{"formula": "In2Se3", "sg": "C2", "case": "temperature: 300", "xc": "Boltzmann equation in PET-MAD, on a structure that the potential relaxed and DFT didn't", "mean lattice thermal conductivity κ_L at 300 K (BTE, machine learning potential) [W/m-K]": 2.62, "κ_L along the highest-κ_L direction (BTE, MLIP, 300 K) [W/m-K]": 2.84, "κ_L along the lowest-κ direction at 300 K (MLIP, BTE) [W/m-K]": 2.32, "lattice thermal conductivity anisotropy ratio κ_max/κ_min at 300 K (BTE, machine-learned potential)": 1.23, "average lattice thermal conductivity without isotope scattering at 300 K from the Boltzmann transport equation with a machine-learned interatomic potential [W/m-K]": 2.65, "mean relative phonon linewidth at 300 K (BTE, machine-learning potential) [%]": 1.4, "experiment": "In2Se3 (α1, hexagonal): thermal conductivity 1.05 W/(m K) (300 K, lattice part)"}
{"formula": "half-Heusler TiPtGe", "sg": "F-43m", "case": "temperature: 300", "xc": "Boltzmann equation in PET-OMAD (on a structure that the potential relaxed and DFT didn't)", "mean lattice thermal conductivity κ_L at 300 K (BTE, machine learning potential) [W/m-K]": 21.90, "κ_L along the highest-κ_L direction (BTE, MLIP, 300 K) [W/m-K]": 21.90, "κ_L along the lowest-κ direction at 300 K (MLIP, BTE) [W/m-K]": 21.9, "lattice thermal conductivity anisotropy ratio κ_max/κ_min at 300 K (BTE, machine-learned potential)": 1.00, "average lattice thermal conductivity without isotope scattering at 300 K from the Boltzmann transport equation with a machine-learned interatomic potential [W/m-K]": 22.50, "mean relative phonon linewidth at 300 K (BTE, machine-learning potential) [%]": 0.5}
{"formula": "NaLiGeS₃", "sg": "Cmc2₁, #36", "case": "temperature: 300", "xc": "Boltzmann equation in PET-MAD, on a structure that the potential relaxed and DFT didn't", "mean lattice thermal conductivity κ_L at 300 K (BTE, machine learning potential) [W/m-K]": 3.00, "average lattice thermal conductivity without isotope scattering at 300 K from the Boltzmann transport equation with a machine-learned interatomic potential [W/m-K]": 3.02, "mean relative phonon linewidth at 300 K (BTE, machine-learning potential) [%]": 2.8, "κ_C/(κ_P + κ_C) at 300 K (phonon BTE, ML potential) [%]": 7, "Γ_4ph/Γ_total of heat-carrying modes (300 K, BTE, ML potential) [%]": 15, "phonon mean-free-path at a normalised accumulated thermal conductivity of 0.5 at 300 K (Peierls–Boltzmann equation, ML interatomic potential) [nm]": 15.6}
{"formula": "Ca₃Mg₂Cu₂As₄", "sg": "P3̄m1, #164", "case": "temperature: 300", "xc": "Boltzmann equation in PET-MAD, on a structure that the potential relaxed and DFT didn't", "mean lattice thermal conductivity κ_L at 300 K (BTE, machine learning potential) [W/m-K]": 3.76, "κ_L along the highest-κ_L direction (BTE, MLIP, 300 K) [W/m-K]": 4.53, "κ_L along the lowest-κ direction at 300 K (MLIP, BTE) [W/m-K]": 2.20, "lattice thermal conductivity anisotropy ratio κ_max/κ_min at 300 K (BTE, machine-learned potential)": 2.06, "average lattice thermal conductivity without isotope scattering at 300 K from the Boltzmann transport equation with a machine-learned interatomic potential [W/m-K]": 3.81, "mean relative phonon linewidth at 300 K (BTE, machine-learning potential) [%]": 1.3}
{"formula": "CaAl₂ThO₆", "sg": "P2₁/m, #11", "case": "temperature: 300", "xc": "Boltzmann equation in PET-MAD, on a structure that the potential relaxed and DFT didn't", "mean lattice thermal conductivity κ_L at 300 K (BTE, machine learning potential) [W/m-K]": 5.77, "κ_L along the highest-κ_L direction (BTE, MLIP, 300 K) [W/m-K]": 6.26, "κ_L along the lowest-κ direction at 300 K (MLIP, BTE) [W/m-K]": 5.24, "lattice thermal conductivity anisotropy ratio κ_max/κ_min at 300 K (BTE, machine-learned potential)": 1.19, "average lattice thermal conductivity without isotope scattering at 300 K from the Boltzmann transport equation with a machine-learned interatomic potential [W/m-K]": 5.78, "mean relative phonon linewidth at 300 K (BTE, machine-learning potential) [%]": 2.3}
{"formula": "Ca₃MgSi₂", "sg": "P2₁/m, #11", "case": "temperature: 300", "xc": "Boltzmann equation in PET-MAD (on a structure that the potential relaxed and DFT didn't)", "mean lattice thermal conductivity κ_L at 300 K (BTE, machine learning potential) [W/m-K]": 3.00, "κ_L along the highest-κ_L direction (BTE, MLIP, 300 K) [W/m-K]": 3.30, "κ_L along the lowest-κ direction at 300 K (MLIP, BTE) [W/m-K]": 2.60, "lattice thermal conductivity anisotropy ratio κ_max/κ_min at 300 K (BTE, machine-learned potential)": 1.29, "average lattice thermal conductivity without isotope scattering at 300 K from the Boltzmann transport equation with a machine-learned interatomic potential [W/m-K]": 3.00, "mean relative phonon linewidth at 300 K (BTE, machine-learning potential) [%]": 1.7}
{"formula": "CsK2InP2", "sg": "C2/m", "case": "temperature: 300", "xc": "Boltzmann equation in PET-MAD, on a structure that the potential relaxed and DFT didn't", "mean lattice thermal conductivity κ_L at 300 K (BTE, machine learning potential) [W/m-K]": 0.84, "κ_L along the highest-κ_L direction (BTE, MLIP, 300 K) [W/m-K]": 1.05, "κ_L along the lowest-κ direction at 300 K (MLIP, BTE) [W/m-K]": 0.68, "lattice thermal conductivity anisotropy ratio κ_max/κ_min at 300 K (BTE, machine-learned potential)": 1.53, "average lattice thermal conductivity without isotope scattering at 300 K from the Boltzmann transport equation with a machine-learned interatomic potential [W/m-K]": 0.84, "mean relative phonon linewidth at 300 K (BTE, machine-learning potential) [%]": 3.7}
{"formula": "HfSeS", "sg": "P3̄m1, #164", "case": "temperature: 300", "xc": "Boltzmann equation in PET-OMAD, on a structure that the potential relaxed and DFT didn't", "mean lattice thermal conductivity κ_L at 300 K (BTE, machine learning potential) [W/m-K]": 6.65, "κ_L along the highest-κ_L direction (BTE, MLIP, 300 K) [W/m-K]": 9.70, "κ_L along the lowest-κ direction at 300 K (MLIP, BTE) [W/m-K]": 0.53, "lattice thermal conductivity anisotropy ratio κ_max/κ_min at 300 K (BTE, machine-learned potential)": 18.25, "average lattice thermal conductivity without isotope scattering at 300 K from the Boltzmann transport equation with a machine-learned interatomic potential [W/m-K]": 6.70, "mean relative phonon linewidth at 300 K (BTE, machine-learning potential) [%]": 2.9}
{"formula": "CaIrAs", "sg": "P2₁3, #198", "case": "temperature: 300, grain: 50", "xc": "Boltzmann equation in PET-MAD, on a structure that the potential relaxed and DFT didn't", "mean lattice thermal conductivity κ_L at 300 K (BTE, machine learning potential) [W/m-K]": 1.15, "κ_L along the highest-κ_L direction (BTE, MLIP, 300 K) [W/m-K]": 1.15, "κ_L along the lowest-κ direction at 300 K (MLIP, BTE) [W/m-K]": 1.15, "lattice thermal conductivity anisotropy ratio κ_max/κ_min at 300 K (BTE, machine-learned potential)": 1.00, "average lattice thermal conductivity without isotope scattering at 300 K from the Boltzmann transport equation with a machine-learned interatomic potential [W/m-K]": 1.15, "mean relative phonon linewidth at 300 K (BTE, machine-learning potential) [%]": 2.7}
{"formula": "Ba₂CuPO", "sg": "P6₃/mmc, #194", "case": "temperature: 300", "xc": "Boltzmann equation in PET-MAD, on a structure that the potential relaxed and DFT didn't", "mean lattice thermal conductivity κ_L at 300 K (BTE, machine learning potential) [W/m-K]": 1.99, "κ_L along the highest-κ_L direction (BTE, MLIP, 300 K) [W/m-K]": 2.07, "κ_L along the lowest-κ direction at 300 K (MLIP, BTE) [W/m-K]": 1.84, "lattice thermal conductivity anisotropy ratio κ_max/κ_min at 300 K (BTE, machine-learned potential)": 1.13, "average lattice thermal conductivity without isotope scattering at 300 K from the Boltzmann transport equation with a machine-learned interatomic potential [W/m-K]": 2.00, "mean relative phonon linewidth at 300 K (BTE, machine-learning potential) [%]": 4.8}
{"formula": "NaCuO2", "sg": "C2/m", "case": "temperature: 300", "xc": "Boltzmann equation in PET-MAD, on a structure that the potential relaxed and DFT didn't", "mean lattice thermal conductivity κ_L at 300 K (BTE, machine learning potential) [W/m-K]": 16.78, "κ_L along the highest-κ_L direction (BTE, MLIP, 300 K) [W/m-K]": 34.90, "κ_L along the lowest-κ direction at 300 K (MLIP, BTE) [W/m-K]": 5.75, "lattice thermal conductivity anisotropy ratio κ_max/κ_min at 300 K (BTE, machine-learned potential)": 6.07, "average lattice thermal conductivity without isotope scattering at 300 K from the Boltzmann transport equation with a machine-learned interatomic potential [W/m-K]": 16.91, "mean relative phonon linewidth at 300 K (BTE, machine-learning potential) [%]": 2.1}
{"formula": "PbHfS₃", "sg": "Pnma, #62", "case": "temperature: 300", "xc": "Boltzmann equation in PET-MAD, on a structure that the potential relaxed and DFT didn't", "mean lattice thermal conductivity κ_L at 300 K (BTE, machine learning potential) [W/m-K]": 1.11, "κ_L along the highest-κ_L direction (BTE, MLIP, 300 K) [W/m-K]": 1.14, "κ_L along the lowest-κ direction at 300 K (MLIP, BTE) [W/m-K]": 1.07, "lattice thermal conductivity anisotropy ratio κ_max/κ_min at 300 K (BTE, machine-learned potential)": 1.07, "average lattice thermal conductivity without isotope scattering at 300 K from the Boltzmann transport equation with a machine-learned interatomic potential [W/m-K]": 1.12, "mean relative phonon linewidth at 300 K (BTE, machine-learning potential) [%]": 5.8}
{"formula": "La2ZnO2Te2", "sg": "P42/nmc", "case": "temperature: 300", "xc": "Boltzmann equation in PET-MAD, on a structure that the potential relaxed and DFT didn't", "mean lattice thermal conductivity κ_L at 300 K (BTE, machine learning potential) [W/m-K]": 4.39, "κ_L along the highest-κ_L direction (BTE, MLIP, 300 K) [W/m-K]": 5.38, "κ_L along the lowest-κ direction at 300 K (MLIP, BTE) [W/m-K]": 2.41, "lattice thermal conductivity anisotropy ratio κ_max/κ_min at 300 K (BTE, machine-learned potential)": 2.24, "average lattice thermal conductivity without isotope scattering at 300 K from the Boltzmann transport equation with a machine-learned interatomic potential [W/m-K]": 4.45, "mean relative phonon linewidth at 300 K (BTE, machine-learning potential) [%]": 1.8}
{"formula": "K₃BaP₃", "sg": "Cmcm, #63", "case": "temperature: 300", "xc": "Boltzmann equation in PET-OMAD, on a structure that the potential relaxed and DFT didn't", "mean lattice thermal conductivity κ_L at 300 K (BTE, machine learning potential) [W/m-K]": 0.65, "κ_L along the highest-κ_L direction (BTE, MLIP, 300 K) [W/m-K]": 0.94, "κ_L along the lowest-κ direction at 300 K (MLIP, BTE) [W/m-K]": 0.44, "lattice thermal conductivity anisotropy ratio κ_max/κ_min at 300 K (BTE, machine-learned potential)": 2.13, "average lattice thermal conductivity without isotope scattering at 300 K from the Boltzmann transport equation with a machine-learned interatomic potential [W/m-K]": 0.65, "mean relative phonon linewidth at 300 K (BTE, machine-learning potential) [%]": 6.6}
{"formula": "LiAl2TaO6", "sg": "R3", "case": "temperature: 300, grain: 20", "xc": "Boltzmann equation in PET-MAD, on a structure that the potential relaxed and DFT didn't", "mean lattice thermal conductivity κ_L at 300 K (BTE, machine learning potential) [W/m-K]": 6.78, "κ_L along the highest-κ_L direction (BTE, MLIP, 300 K) [W/m-K]": 6.96, "κ_L along the lowest-κ direction at 300 K (MLIP, BTE) [W/m-K]": 6.41, "lattice thermal conductivity anisotropy ratio κ_max/κ_min at 300 K (BTE, machine-learned potential)": 1.09, "average lattice thermal conductivity without isotope scattering at 300 K from the Boltzmann transport equation with a machine-learned interatomic potential [W/m-K]": 6.81, "mean relative phonon linewidth at 300 K (BTE, machine-learning potential) [%]": 1.8}
{"formula": "Ce₂N₂Te", "sg": "I4/mmm, #139", "case": "temperature: 300", "xc": "Boltzmann equation in PET-OMat, on a structure that the potential relaxed and DFT didn't", "mean lattice thermal conductivity κ_L at 300 K (BTE, machine learning potential) [W/m-K]": 8.68, "κ_L along the highest-κ_L direction (BTE, MLIP, 300 K) [W/m-K]": 11.81, "κ_L along the lowest-κ direction at 300 K (MLIP, BTE) [W/m-K]": 2.43, "lattice thermal conductivity anisotropy ratio κ_max/κ_min at 300 K (BTE, machine-learned potential)": 4.87, "average lattice thermal conductivity without isotope scattering at 300 K from the Boltzmann transport equation with a machine-learned interatomic potential [W/m-K]": 8.85, "mean relative phonon linewidth at 300 K (BTE, machine-learning potential) [%]": 1.5}
{"formula": "CsGaOBr₂", "sg": "Pbcm, #57", "case": "temperature: 300", "xc": "Boltzmann equation in PET-MAD, on a structure that the potential relaxed and DFT didn't", "mean lattice thermal conductivity κ_L at 300 K (BTE, machine learning potential) [W/m-K]": 0.77, "κ_L along the highest-κ_L direction (BTE, MLIP, 300 K) [W/m-K]": 1.42, "κ_L along the lowest-κ direction at 300 K (MLIP, BTE) [W/m-K]": 0.42, "lattice thermal conductivity anisotropy ratio κ_max/κ_min at 300 K (BTE, machine-learned potential)": 3.36, "average lattice thermal conductivity without isotope scattering at 300 K from the Boltzmann transport equation with a machine-learned interatomic potential [W/m-K]": 0.78, "mean relative phonon linewidth at 300 K (BTE, machine-learning potential) [%]": 3.4}
{"formula": "Na2CuP", "sg": "Cmcm", "case": "temperature: 300", "xc": "Boltzmann equation in PET-MAD (on a structure that the potential relaxed and DFT didn't)", "mean lattice thermal conductivity κ_L at 300 K (BTE, machine learning potential) [W/m-K]": 2.90, "κ_L along the highest-κ_L direction (BTE, MLIP, 300 K) [W/m-K]": 3.90, "κ_L along the lowest-κ direction at 300 K (MLIP, BTE) [W/m-K]": 2.40, "lattice thermal conductivity anisotropy ratio κ_max/κ_min at 300 K (BTE, machine-learned potential)": 1.60, "average lattice thermal conductivity without isotope scattering at 300 K from the Boltzmann transport equation with a machine-learned interatomic potential [W/m-K]": 2.90, "mean relative phonon linewidth at 300 K (BTE, machine-learning potential) [%]": 2.5}
{"formula": "ecandrewsite (ZnTiO₃)", "case": "temperature: 300, grain: 20", "xc": "Boltzmann equation in PET-MAD, on a structure that the potential relaxed and DFT didn't", "mean lattice thermal conductivity κ_L at 300 K (BTE, machine learning potential) [W/m-K]": 5.90, "κ_L along the highest-κ_L direction (BTE, MLIP, 300 K) [W/m-K]": 6.07, "κ_L along the lowest-κ direction at 300 K (MLIP, BTE) [W/m-K]": 5.58, "lattice thermal conductivity anisotropy ratio κ_max/κ_min at 300 K (BTE, machine-learned potential)": 1.09, "average lattice thermal conductivity without isotope scattering at 300 K from the Boltzmann transport equation with a machine-learned interatomic potential [W/m-K]": 5.96, "mean relative phonon linewidth at 300 K (BTE, machine-learning potential) [%]": 3.3}
{"formula": "MgZnNBr", "sg": "Cmcm, #63", "case": "temperature: 300", "xc": "Boltzmann equation in PET-MAD, on a structure that the potential relaxed and DFT didn't", "mean lattice thermal conductivity κ_L at 300 K (BTE, machine learning potential) [W/m-K]": 3.88, "κ_L along the highest-κ_L direction (BTE, MLIP, 300 K) [W/m-K]": 5.44, "κ_L along the lowest-κ direction at 300 K (MLIP, BTE) [W/m-K]": 1.65, "lattice thermal conductivity anisotropy ratio κ_max/κ_min at 300 K (BTE, machine-learned potential)": 3.29, "average lattice thermal conductivity without isotope scattering at 300 K from the Boltzmann transport equation with a machine-learned interatomic potential [W/m-K]": 4.00, "mean relative phonon linewidth at 300 K (BTE, machine-learning potential) [%]": 3.2}
{"formula": "SrIF", "sg": "Pnma, #62", "case": "temperature: 300", "xc": "Boltzmann equation in PET-MAD, on a structure that the potential relaxed and DFT didn't", "mean lattice thermal conductivity κ_L at 300 K (BTE, machine learning potential) [W/m-K]": 1.51, "κ_L along the highest-κ_L direction (BTE, MLIP, 300 K) [W/m-K]": 2.44, "κ_L along the lowest-κ direction at 300 K (MLIP, BTE) [W/m-K]": 0.88, "lattice thermal conductivity anisotropy ratio κ_max/κ_min at 300 K (BTE, machine-learned potential)": 2.77, "average lattice thermal conductivity without isotope scattering at 300 K from the Boltzmann transport equation with a machine-learned interatomic potential [W/m-K]": 1.51, "mean relative phonon linewidth at 300 K (BTE, machine-learning potential) [%]": 2.6}
{"formula": "ThUO2N2", "sg": "R-3m", "case": "temperature: 300", "xc": "Boltzmann equation in PET-OMat, on a structure that the potential relaxed and DFT didn't", "mean lattice thermal conductivity κ_L at 300 K (BTE, machine learning potential) [W/m-K]": 5.15, "κ_L along the highest-κ_L direction (BTE, MLIP, 300 K) [W/m-K]": 5.76, "κ_L along the lowest-κ direction at 300 K (MLIP, BTE) [W/m-K]": 4.84, "lattice thermal conductivity anisotropy ratio κ_max/κ_min at 300 K (BTE, machine-learned potential)": 1.19, "average lattice thermal conductivity without isotope scattering at 300 K from the Boltzmann transport equation with a machine-learned interatomic potential [W/m-K]": 5.15, "mean relative phonon linewidth at 300 K (BTE, machine-learning potential) [%]": 4.4}
{"formula": "ThP₂", "sg": "P2₁/m, #11", "case": "temperature: 300", "xc": "Boltzmann equation in PET-OMat, on a structure that the potential relaxed and DFT didn't", "mean lattice thermal conductivity κ_L at 300 K (BTE, machine learning potential) [W/m-K]": 6.71, "κ_L along the highest-κ_L direction (BTE, MLIP, 300 K) [W/m-K]": 7.98, "κ_L along the lowest-κ direction at 300 K (MLIP, BTE) [W/m-K]": 4.56, "lattice thermal conductivity anisotropy ratio κ_max/κ_min at 300 K (BTE, machine-learned potential)": 1.75, "average lattice thermal conductivity without isotope scattering at 300 K from the Boltzmann transport equation with a machine-learned interatomic potential [W/m-K]": 6.71, "mean relative phonon linewidth at 300 K (BTE, machine-learning potential) [%]": 1.9}
{"formula": "BiScO₄", "sg": "Cmmm, #65", "case": "temperature: 300", "xc": "Boltzmann equation in PET-MAD, on a structure that the potential relaxed and DFT didn't", "mean lattice thermal conductivity κ_L at 300 K (BTE, machine learning potential) [W/m-K]": 21.52, "κ_L along the highest-κ_L direction (BTE, MLIP, 300 K) [W/m-K]": 30.51, "κ_L along the lowest-κ direction at 300 K (MLIP, BTE) [W/m-K]": 14.16, "lattice thermal conductivity anisotropy ratio κ_max/κ_min at 300 K (BTE, machine-learned potential)": 2.15, "average lattice thermal conductivity without isotope scattering at 300 K from the Boltzmann transport equation with a machine-learned interatomic potential [W/m-K]": 21.53, "mean relative phonon linewidth at 300 K (BTE, machine-learning potential) [%]": 1.3}
{"formula": "GeSi", "sg": "F4̄3m, #216", "case": "temperature: 300", "xc": "Boltzmann equation in PET-OMAD (on a structure that the potential relaxed and DFT didn't)", "mean lattice thermal conductivity κ_L at 300 K (BTE, machine learning potential) [W/m-K]": 106.6, "κ_L along the highest-κ_L direction (BTE, MLIP, 300 K) [W/m-K]": 106.6, "κ_L along the lowest-κ direction at 300 K (MLIP, BTE) [W/m-K]": 106.6, "lattice thermal conductivity anisotropy ratio κ_max/κ_min at 300 K (BTE, machine-learned potential)": 1.00, "average lattice thermal conductivity without isotope scattering at 300 K from the Boltzmann transport equation with a machine-learned interatomic potential [W/m-K]": 144.8, "mean relative phonon linewidth at 300 K (BTE, machine-learning potential) [%]": 0.2}
{"formula": "BaB₂S₄", "sg": "P4/nbm, #125", "case": "temperature: 300", "xc": "Boltzmann equation in PET-MAD, on a structure that the potential relaxed and DFT didn't", "mean lattice thermal conductivity κ_L at 300 K (BTE, machine learning potential) [W/m-K]": 8.03, "κ_L along the highest-κ_L direction (BTE, MLIP, 300 K) [W/m-K]": 19.05, "κ_L along the lowest-κ direction at 300 K (MLIP, BTE) [W/m-K]": 2.52, "lattice thermal conductivity anisotropy ratio κ_max/κ_min at 300 K (BTE, machine-learned potential)": 7.57, "average lattice thermal conductivity without isotope scattering at 300 K from the Boltzmann transport equation with a machine-learned interatomic potential [W/m-K]": 8.53, "mean relative phonon linewidth at 300 K (BTE, machine-learning potential) [%]": 1.7}
{"formula": "LiReN₂", "sg": "P6₃/mmc, #194", "case": "temperature: 300", "xc": "Boltzmann equation in PET-MAD, on a structure that the potential relaxed and DFT didn't", "mean lattice thermal conductivity κ_L at 300 K (BTE, machine learning potential) [W/m-K]": 29.99, "κ_L along the highest-κ_L direction (BTE, MLIP, 300 K) [W/m-K]": 42.21, "κ_L along the lowest-κ direction at 300 K (MLIP, BTE) [W/m-K]": 5.54, "lattice thermal conductivity anisotropy ratio κ_max/κ_min at 300 K (BTE, machine-learned potential)": 7.62, "average lattice thermal conductivity without isotope scattering at 300 K from the Boltzmann transport equation with a machine-learned interatomic potential [W/m-K]": 30.55, "mean relative phonon linewidth at 300 K (BTE, machine-learning potential) [%]": 1.9}
{"formula": "Na₄UO₅", "sg": "I4/m, #87", "case": "temperature: 300", "xc": "Boltzmann equation in PET-OMat, on a structure that the potential relaxed and DFT didn't", "mean lattice thermal conductivity κ_L at 300 K (BTE, machine learning potential) [W/m-K]": 4.34, "κ_L along the highest-κ_L direction (BTE, MLIP, 300 K) [W/m-K]": 5.54, "κ_L along the lowest-κ direction at 300 K (MLIP, BTE) [W/m-K]": 3.75, "lattice thermal conductivity anisotropy ratio κ_max/κ_min at 300 K (BTE, machine-learned potential)": 1.48, "average lattice thermal conductivity without isotope scattering at 300 K from the Boltzmann transport equation with a machine-learned interatomic potential [W/m-K]": 4.35, "mean relative phonon linewidth at 300 K (BTE, machine-learning potential) [%]": 3.9}
{"formula": "CaBrCl", "sg": "Pnma, #62", "case": "temperature: 300", "xc": "Boltzmann equation in PET-MAD, on a structure that the potential relaxed and DFT didn't", "mean lattice thermal conductivity κ_L at 300 K (BTE, machine learning potential) [W/m-K]": 1.12, "κ_L along the highest-κ_L direction (BTE, MLIP, 300 K) [W/m-K]": 1.42, "κ_L along the lowest-κ direction at 300 K (MLIP, BTE) [W/m-K]": 0.88, "lattice thermal conductivity anisotropy ratio κ_max/κ_min at 300 K (BTE, machine-learned potential)": 1.62, "average lattice thermal conductivity without isotope scattering at 300 K from the Boltzmann transport equation with a machine-learned interatomic potential [W/m-K]": 1.12, "mean relative phonon linewidth at 300 K (BTE, machine-learning potential) [%]": 6.0}
{"formula": "Zn₂Ga₂Te₅", "sg": "Imm2, #44", "case": "temperature: 300, grain: 50", "xc": "Boltzmann equation in PET-MAD (on a structure that the potential relaxed and DFT didn't)", "mean lattice thermal conductivity κ_L at 300 K (BTE, machine learning potential) [W/m-K]": 5.10, "κ_L along the highest-κ_L direction (BTE, MLIP, 300 K) [W/m-K]": 7.10, "κ_L along the lowest-κ direction at 300 K (MLIP, BTE) [W/m-K]": 3.80, "lattice thermal conductivity anisotropy ratio κ_max/κ_min at 300 K (BTE, machine-learned potential)": 1.88, "average lattice thermal conductivity without isotope scattering at 300 K from the Boltzmann transport equation with a machine-learned interatomic potential [W/m-K]": 5.30, "mean relative phonon linewidth at 300 K (BTE, machine-learning potential) [%]": 0.9}
{"formula": "KCuPdO₂", "sg": "Pnma, #62", "case": "temperature: 300", "xc": "Boltzmann equation in PET-MAD, on a structure that the potential relaxed and DFT didn't", "mean lattice thermal conductivity κ_L at 300 K (BTE, machine learning potential) [W/m-K]": 1.93, "κ_L along the highest-κ_L direction (BTE, MLIP, 300 K) [W/m-K]": 3.36, "κ_L along the lowest-κ direction at 300 K (MLIP, BTE) [W/m-K]": 0.60, "lattice thermal conductivity anisotropy ratio κ_max/κ_min at 300 K (BTE, machine-learned potential)": 5.62, "average lattice thermal conductivity without isotope scattering at 300 K from the Boltzmann transport equation with a machine-learned interatomic potential [W/m-K]": 1.96, "mean relative phonon linewidth at 300 K (BTE, machine-learning potential) [%]": 4.3}
{"formula": "high-temperature LaBO₃", "case": "temperature: 300", "xc": "Boltzmann equation in PET-MAD (on a structure that the potential relaxed and DFT didn't)", "mean lattice thermal conductivity κ_L at 300 K (BTE, machine learning potential) [W/m-K]": 1.90, "κ_L along the highest-κ_L direction (BTE, MLIP, 300 K) [W/m-K]": 2.60, "κ_L along the lowest-κ direction at 300 K (MLIP, BTE) [W/m-K]": 1.30, "lattice thermal conductivity anisotropy ratio κ_max/κ_min at 300 K (BTE, machine-learned potential)": 2.06, "average lattice thermal conductivity without isotope scattering at 300 K from the Boltzmann transport equation with a machine-learned interatomic potential [W/m-K]": 2.00, "mean relative phonon linewidth at 300 K (BTE, machine-learning potential) [%]": 7.7}